| Compound | Space group | System | Theory | Result |
|---|---|---|---|---|
| KSmAg6Sc3NbO12 | P312 | - | r²SCAN | volume 15.2 Å³ per atom |
| FrK2As | Fm-3m | - | r²SCAN | shear modulus 8 GPa; Young's modulus 21 GPa |
| Co8Sn | I4/mmm | double counting: fixed, bands: r2scan, kelvin: 600 | r2SCAN+DMFT at 600 K with a fixed double counting, paramagnetic | paramagnet's gap by DMFT 0.0 eV; paramagnet's largest lasting local moment along one axis by DMFT 0.63 μB; largest instantaneous local moment along one axis by DMFT 1.54 μB |
| Zn3MoO6 | R3 | - | r²SCAN | volume 10.8 Å³ per atom |
| LiPN2 | P41212 | - | r²SCAN | bulk modulus 142 GPa |
| In2Ge2S3 | I213 | - | r2SCAN+rVV10 | computed least direct gap 0.78 eV |
| Be2GeON2 | Cmc21 | - | r²SCAN | computed least direct gap 4.77 eV |
| W2MoO7 | Cmmm | - | r2SCAN+U+rVV10 | volume 12.7 Å³ per atom |
| Ru2Pd3Sb5 | Pnma | - | r2SCAN+rVV10 | formation energy -0.33 eV per atom |
| BaZn3O4 | P21 | - | r²SCAN | volume 13.9 Å³ per atom |
| BaNi2N2 (213) surface | I4/mcm | - | r²SCAN | work function 3.28 eV |
| Al2Sn3N4 | P3m1 | - | r2SCAN+rVV10 | volume 14.5 Å³ per atom |
| silver orthovanadate | Pmn21 | - | r²SCAN | density 6.20 g/cm³; energy above competing phases 22 meV/atom |
| PtSb2S4 | P21/m | - | HSE06+D3 | volume 21.3 Å³ per atom |
| La2MgPtSe5 | P21 | - | r2SCAN+rVV10 | computed band gap 0.85 eV |
| Ba2SnTe3 | P-3m1 | - | the RPA on formation and cohesion (on r2SCAN's orbitals) | cohesive energy by the RPA 3.69 eV per atom |